DFT results

formula  space group  case  functional  remark  result
cubic Si  #227  cleavage along a (111) plane doped with As at Si sites, As areal density 3.9 nm⁻², i.e. 1 per 2 in-plane primitive cells, uncharged cell, interlayer spacing 2.36 Å at the cut  r²SCAN  -  unrelaxed W_sep at large separation 2.087 J m-2
non-crystalline Ga-Zn oxide of metal composition Ga:Zn = 1:2  -  O atom (neighbours Ga at 1.84 Å (which has 4 O), Zn at 2.03 Å (5 O), Zn at 2.04 Å (5 O), Zn at 2.04 Å (4 O)), defect-free, melt-quenched sample 1, broadened by 1 eV, energy scale aligned to the experimental peak of ZnO  r2SCAN with half a core hole  not checked against measurements; a learned potential made the glass  σ_peak (O K-edge absorption, 1st of 2 peaks) 1.21 Mb; cross section at the 2nd of 2 maxima in the O K-edge NEXAFS 0.86 Mb
hexagonal La2O3  -  pair made of a native oxygen interstitial and zirconium incorporated on the lanthanum sublattice, charge -1, atom: O with 1 Zr at 2.05 Å and 3 La at 2.49 to 2.57 Å, 2.0 Å from the defect  r2SCAN ΔSCF  such values missed their lab check  oxygen 1s core-electron binding energy minus its value at the same site in the defect-free lattice 0.35 eV; O 1s XPS chemical shift vs. the mean of all oxygen sites in the defect-free crystal 0.48 eV; initial-state contribution to the O 1s core-level shift relative to the same site in the perfect crystal 0.30 eV; screening contribution to the O 1s binding-energy shift with respect to the corresponding site in the pristine crystal 0.05 eV
amorphous In-Ga-Zn oxide (In:Ga:Zn = 10:1:1)  -  O atom (bonded to 4 In; 3.81 Å from the defect) at two interstitial H from a split H2 (charge 0; as one H on metal and a hydroxyl; the metals nearest to either H are In at 1.9 Å, In at 2.0 Å, In at 2.5 Å, In at 2.6 Å and In at 2.7 Å)  r²SCAN  not checked against measurements; a learned potential made the glass; with the core hole its sign may differ  initial-state chemical shift of the O 1s binding energy from its mean in the defect-free film 0.17 eV; defect-induced initial-state shift in the O 1s binding energy of the same atom 0.23 eV
c-In2O3  -  pair made of molybdenum incorporated on the indium sublattice and gallium incorporated on the indium sublattice, charge +2, spin 1/2, on the In site with 6 O at a mean 2.19 Å and the In site with 6 O at a mean 2.19 Å, about C1 symmetry, nucleus: Ga with 5 O at 1.89 to 2.10 Å, part of the defect, 3.51 Å from the atom with the most spin  r2SCAN on HSE06 geometries  the isotropic part lacks core polarization; in a test radical the isotropic part was over 25% off the all-electron value  ⁶⁹Ga isotropic hyperfine coupling 18.8 MHz; b(⁶⁹Ga) (axial hf term, A∥ = a + 2b) 0.53 MHz
TaN  Fm-3m  free-standing 0.38 nm thick (111) film, 3 atomic layers, both faces Ta-terminated  PBEsol + non-self-consistent spin-orbit coupling on rescaled r2SCAN geometries  -  N(EF) 0.413 states/(eV atom)
reaction H2* → 2 H* on Ru(10-15) precovered with 1.2 cymene per nm²  -  1.69 nm² cell, cymene: p-cymene  rev-vdW-DF2  this method missed its lab check on clean surfaces' barriers; the clean surface's value is doubtful; the clean surface's cell may differ in width  ΔEa,app (covered − clean), with gas-phase reference states -0.27 eV
non-crystalline In-Zn oxide of metal composition In:Zn = 1:5  -  Zn atom (bonded to 4 O; 3.56 Å from the defect) at an O vacancy (charge 0; the missing O was bonded to 2 In and 2 Zn; nearest metals Zn at 1.7 Å, In at 1.9 Å, In at 2.3 Å, Zn at 2.3 Å and Zn at 2.9 Å)  r²SCAN  such values missed their lab check; a learned potential made the glass; it may ionize in a larger cell  C_Q(⁶⁷Zn) 18.6 MHz; quadrupole asymmetry parameter η 0.78
Ir(CH2CHCH2)3* dissociation into Ir(CH2CHCH2)2* and CH2CHCH2* on Ir(111) with 5.6 preadsorbed NH per nm²  -  supercell area of 1.61 nm²  harmonic transition-state theory on r2SCAN+rVV10//rev-vdW-DF2  the same calculation in rev-vdW-DF2 missed its lab check on clean surfaces' barriers; the layer has a lower arrangement that the search missed; the search may have missed a lower arrangement of the layer; no saddle, and the path may rise further; may be too fast, as any rise to the separated fragments isn't counted  log10 of the rate constant of the forward reaction in s⁻¹ at 200 °C 7.3; log10 of the rate constant of the forward reaction in s⁻¹ at 300 °C 8.1; log10 of the rate constant of the forward reaction in s⁻¹ at 400 °C 8.6
the reaction CH3CH(CH3)OH* → CH3CH(CH3)O* + H* on Mo(110) precovered with 1.7 PhEt per nm²  -  1.75 nm² cell, PhEt: ethylbenzene  harmonic transition-state theory on r2SCAN+rVV10//rev-vdW-DF2  the same calculation in rev-vdW-DF2 missed its lab check on clean surfaces' barriers; the search may have missed a lower arrangement of the layer; any barrier to entering the layer is left out; may be too fast, as any rise to the separated fragments isn't counted  log10 of the reactive uptake coefficient at 300 °C, excluding site blocking by the layer 0.0
α-cristobalite SiO2(101) in reconstructed form, with surface NH2, after F substitution of 0.6 NH2 per nm²  -  reaction NH2(surface) + HF(g) → F(surface) + NH3(g), 1.63 nm² supercell  RPBE//r2SCAN+rVV10  not checked against measurements; the surface is metastable, as it has a lower form  integral reaction energy at this coverage, averaged from zero coverage -0.89 eV
amorphous indium gallium zinc oxide with an atomic ratio of In:Ga:Zn = 3:1:1  -  In atom (bonded to 5 O; 3.98 Å from the defect) at an O vacancy with one H 2.7 Å away (charge -1; as H on metal; the missing O was bonded to 2 In and 1 Ga; the metals nearest to the vacant site are In at 1.5 Å, Ga at 1.7 Å, In at 2.9 Å, Zn at 3.2 Å and In at 3.3 Å)  LAK on r2SCAN geometries  such values missed their lab check, which had only other elements; a learned potential made the glass; metals trap two of the electrons, and in HSE06 such forms are almost never as stable as charge +1; includes a lasting rearrangement of the glass  C_Q (e²qQ/h) of ¹¹⁵In -236 MHz
anatase TiO2 co-doped with 1 La substituting for Ti and 1 interstitial Li per 16 formula units  -  most stable arrangement identified, P1 cell fully relaxed at 0 GPa, ideal anatase axis convention with a ≤ b  DFT-LDA  the same calculation in r2SCAN+rVV10 missed its lab check; the cell is polar, so this may be a frozen ferroelectric's response  a-axis soft-mode frequency 239 1/cm; soft-mode frequency along the b axis 232 1/cm; soft-mode frequency along the c axis 313 1/cm; relative contribution of the soft mode to the lattice dielectric constant along a 0.38; fractional soft-mode contribution to ε_ion along b 0.48; fraction of the c-axis ionic permittivity due to the soft mode 0.15
non-crystalline In-Ga oxide of metal composition In:Ga = 1:5  -  O atom (bonded to 1 In and 2 Ga; 3.66 Å from the defect) at an O vacancy (charge +2; the missing O was bonded to 3 Ga; nearest metals Ga at 1.8 Å, Ga at 2.0 Å, Ga at 2.3 Å, Ga at 2.5 Å and Ga at 3.2 Å)  HSE06 on r2SCAN geometries  such values missed their lab check; a learned potential made the glass; includes a lasting rearrangement of the glass  ¹⁷O QCC (C_Q) 5.62 MHz
cubic RhAl  #221  bound Ar–vacancy pair, with the vacancy on the Rh site,, Ar coordinated by 8 Al and 6 Rh  r2SCAN+rVV10 on rescaled r2SCAN geometries  not checked against measurements; the small cell strains the interstitial, raising its energy  binding energy of interstitial argon to the vacancy excluding ZPE (positive for attraction) 6.32 eV; Ar–vacancy binding energy (relative to interstitial Ar, positive for attraction, with r2SCAN ZPE correction) 6.34 eV
tetragonal MoSi2  #139  antisite molybdenum on the silicon sublattice  PBEsol + dilute-defect thermodynamics  not checked against measurements; may not be converged with the cell's size  effective formation energy at 300 °C in the stoichiometric crystal 5.00 eV; effective formation energy at 300 °C with 0.2 at.% excess Mo 0.00 eV; effective formation energy at 300 °C with 0.2 at.% excess Si 8.57 eV
alpha-quartz GeO2  P3121  vacancy of O next to interstitial H, charge -1, C2 symmetry, local vibrational mode: the highest of 4, mainly a stretch of O-H  r²SCAN  the structure may be metastable in r2SCAN  ν_anh(0→1) of the uncoupled mode 3518 1/cm; anharmonic wavenumber of the first overtone 6868 1/cm; ν_anh(0→1) with D replacing H 2591 1/cm; hydrogen-to-deuterium ratio of anharmonic vibrational wavenumbers 1.358; relative anharmonic correction to the harmonic frequency -4.4 %
Si at the Σ9 (221)[1-10] symmetric tilt grain boundary in bcc W  -  taking the place of tungsten atoms, 1.11 solute atoms per square nanometre  PBEsol + Landauer transport  the same calculation in r2SCAN missed its lab check on pure metals' clean boundaries; may not be converged  excess specific resistance relative to the clean boundary 0.1 fΩ m²; area-specific resistance 1.78 fΩ m²; mean electron reflection probability 62.0 %; Landauer conductance divided by cross-sectional area 0.3487 ×10¹⁵ S/m²
Pd in place of one Rh atom 4.0 Å below the Rh(110) surface  -  -  RPBE on rescaled rev-vdW-DF2 geometries  the same calculation in rev-vdW-DF2 missed its lab check on pure metals  ΔE_sub (Pd from Pd(s), Rh to Rh(s)) 0.28 eV; ΔE_seg (this site minus the equivalent site at 5.2 Å depth) -0.01 eV
TiSi2O6 in the amorphous state  -  reaction Si-O + NH3 → Si-NH2 + H-O of one molecule with one Si-O bond, scission of a representative 1.61 Å bond, with 4 O around the attacked silicon and 2 Si subtending 134° at the leaving oxygen  r2SCAN+rVV10  barely checked against measurements; a learned potential made the glass; other bonds change too; probably about 0.2 eV too low, to judge by coupled cluster on molecules; the search is unsure in glasses with a metal; the attacked bond doesn't fully break; counted from a lower form of the glass  ΔE‡ (relative to the separated gas molecule and glass) 1.76 eV
amorphous indium gallium zinc oxide with an atomic ratio of In:Ga:Zn = 1:2:1  -  O atom (bonded to 1 In, 1 Ga and 2 Zn; 3.42 Å from the defect) at an O vacancy with one H 3.9 Å away (charge -1; as H on metal; the missing O was bonded to 1 In, 2 Ga and 1 Zn; the metals nearest to the vacant site are Ga at 1.8 Å, In at 2.0 Å, In at 2.2 Å, Zn at 2.5 Å and In at 3.2 Å)  HSE06 on r2SCAN geometries  such values missed their lab check; a learned potential made the glass; the structure isn't a minimum in HSE06; metals trap two of the electrons, and in HSE06 such forms are almost never as stable as charge +1  ¹⁷O QCC (C_Q) 1.29 MHz
wurtzite GaN  P63mc  O on N's site next to interstitial H, net spin 0 μB at charge +2 and 1 μB at charge +1, in a metastable form at charge +2  DD-r2SCAN + one-dimensional multiphonon theory with HSE06 coupling  one charge is never the lowest (negative U); the pair isn't bound at some charges; from an extrapolated curve; near or past the s-wave limit, so it only shows fast capture; such values missed their lab check badly, and real capture can be far faster  electron capture cross section by direct multiphonon emission at 300 K for the defect in charge state +2 1.4e-12 cm²
substitutional Pt on the Ru site in amorphous Ru50Ta50  -  site average  RPBE on r2SCAN geometries  not checked against measurements; a learned potential made the glass; only 2 sites gave a value  substitution energy relative to bulk Pt and bulk Ru -0.70 eV
SnS-type SnSiSSe monolayer with Si and S on top and Sn and Se on the bottom  -  polarization flipped uniformly across the cell, lattice held fixed, s = path length covering all atoms  r2SCAN+rVV10  not checked against measurements; the gap closes away from the polar form, so it's sensitive to the k-mesh  E_rel at s = 2.35 Å (reference: s = 0) 498.3 meV per 4-atom cell; E_rel at s = 2.68 Å (reference: s = 0) 196.7 meV per 4-atom cell; E_rel at s = 3.03 Å (reference: s = 0) 0.0 meV per 4-atom cell